{"formula": "NaInTe2", "sg": "#115", "xc": "r²SCAN", "remark": "doubtful", "direction-averaged hole mass mh (harmonic mean) [m₀]": 1.038}
{"formula": "Sn4CdPbS2Te4", "sg": "#8", "xc": "r²SCAN", "direction-averaged hole mass mh (harmonic mean) [m₀]": 0.434, "Voigt–Reuss–Hill shear modulus [GPa]": 11.71, "Young's modulus E in the Hill approximation [GPa]": 28.57, "Hill-averaged Poisson ratio": 0.220, "vL (polycrystal) [km s⁻¹]": 2.327}
{"formula": "CsLi2Sb", "sg": "#225", "xc": "LDA", "direction-averaged hole mass mh (harmonic mean) [m₀]": 0.206}
{"formula": "SbScS2Te", "sg": "#8", "xc": "r2SCAN+D3(BJ)-ATM", "direction-averaged hole mass mh (harmonic mean) [m₀]": 0.404}
{"formula": "NaZnAsO4", "sg": "#82", "xc": "PBEsol", "remark": "doubtful", "direction-averaged hole mass mh (harmonic mean) [m₀]": 3.071}
{"formula": "Ba3Sc2Cu2O5Te2", "sg": "I4/mmm", "xc": "PBEsol", "direction-averaged hole mass mh (harmonic mean) [m₀]": 0.474}
{"formula": "K2Pb2S3", "sg": "#12", "xc": "r2SCAN+rVV10", "remark": "doubtful", "direction-averaged hole mass mh (harmonic mean) [m₀]": 1.569}
{"formula": "Sc2CF2", "sg": "#166", "xc": "rVV10", "remark": "doubtful", "direction-averaged hole mass mh (harmonic mean) [m₀]": 1.069}
{"formula": "TaIrCoAl", "sg": "#160", "xc": "r2SCAN+rVV10", "direction-averaged hole mass mh (harmonic mean) [m₀]": 1.034, "maximum spin magnetic moment on a single atom [μ_B]": 1.653}
{"formula": "PbCd3TeSSe2", "sg": "#8", "xc": "MS2", "direction-averaged hole mass mh (harmonic mean) [m₀]": 0.763}
{"formula": "BiFeB2O6", "sg": "#148", "xc": "r2SCAN+rVV10", "remark": "not the ground state", "direction-averaged hole mass mh (harmonic mean) [m₀]": 1.189, "maximum spin magnetic moment on a single atom [μ_B]": 4.116}
{"formula": "LiAlTe2", "sg": "#164", "xc": "TASK", "direction-averaged hole mass mh (harmonic mean) [m₀]": 0.375}
{"formula": "Ga2AlBAs4", "sg": "#111", "xc": "PBEsol", "direction-averaged hole mass mh (harmonic mean) [m₀]": 0.165, "Voigt–Reuss–Hill shear modulus [GPa]": 50.87, "Young's modulus E in the Hill approximation [GPa]": 126.5, "C11 [GPa]": 134.5, "C12 [GPa]": 57.59}
{"formula": "Ba2CaTe3", "sg": "P-3m1", "xc": "LDA", "direction-averaged hole mass mh (harmonic mean) [m₀]": 0.329, "Voigt–Reuss–Hill shear modulus [GPa]": 20.84, "Young's modulus E in the Hill approximation [GPa]": 52.81, "C11 [GPa]": 62.85, "C12 [GPa]": 20.51}
{"formula": "PbCd5Se6", "sg": "#146", "xc": "PBEsol", "direction-averaged hole mass mh (harmonic mean) [m₀]": 0.934, "Voigt–Reuss–Hill shear modulus [GPa]": 9.07, "Young's modulus E in the Hill approximation [GPa]": 25.41, "C11 [GPa]": 61.04, "C12 [GPa]": 43.11}
{"formula": "ReAlSn", "sg": "#107", "xc": "HSE06", "remark": "doubtful", "direction-averaged hole mass mh (harmonic mean) [m₀]": 0.410}
{"formula": "Pb3CdS2Se2", "sg": "R3m", "xc": "r²SCAN", "direction-averaged hole mass mh (harmonic mean) [m₀]": 0.299}
{"formula": "BaSeWO6", "sg": "#143", "xc": "r²SCAN", "direction-averaged hole mass mh (harmonic mean) [m₀]": 9.064, "Voigt–Reuss–Hill shear modulus [GPa]": 17.43, "Young's modulus E in the Hill approximation [GPa]": 46.76, "C11 [GPa]": 86.22, "C12 [GPa]": 60.59}
{"formula": "SnGeSiO6", "sg": "P312", "xc": "HSE06", "remark": "doubtful", "direction-averaged hole mass mh (harmonic mean) [m₀]": 2.058}
{"formula": "Mg3ZrTi2N6", "sg": "#12", "xc": "r2SCAN+rVV10", "direction-averaged hole mass mh (harmonic mean) [m₀]": 0.443}
{"formula": "Zr3P2O3", "sg": "#63", "xc": "PBEsol", "remark": "doubtful: the gap is so narrow that the bands may be inverted", "direction-averaged hole mass mh (harmonic mean) [m₀]": 1.637}
{"formula": "NaBi2TaO6", "sg": "R3", "xc": "LDA", "remark": "doubtful", "direction-averaged hole mass mh (harmonic mean) [m₀]": 2.808}
{"formula": "Y2Cl2I3Br", "sg": "P1", "xc": "LDA", "direction-averaged hole mass mh (harmonic mean) [m₀]": 0.986}
{"formula": "InAuZrCl6", "sg": "#156", "xc": "TM", "direction-averaged hole mass mh (harmonic mean) [m₀]": 0.963}